{"compound": "rhombohedral AgCo2Sn4", "space_group": "R-3m", "method": "LDA", "density of states within about 0.2 eV of the Fermi level [states/eV per atom]": 0.575}
{"compound": "tetragonal Al3Ti", "space_group": "I4/mmm", "system": "Cd substituting for Ti (Cd_Ti) (site 2 of 2), 25% Cd", "method": "r2SCAN+D3(BJ)", "density of states within about 0.4 eV of the Fermi level [states/eV per atom]": 0.438}
{"compound": "rhombohedral Co2IrSc4(0001) slab", "space_group": "R-3m", "system": "14.2 Å film", "method": "PBEsol", "surface energy [J/m²]": 1.09}
{"compound": "tetragonal O4SiZr", "space_group": "I4_1/amd", "system": "vanadium substituting for Zr, 1 in 8", "method": "r2SCAN+D3(BJ)", "net spin moment of the cell [μB]": 1, "largest spin moment on one atom [μB]": 0.964}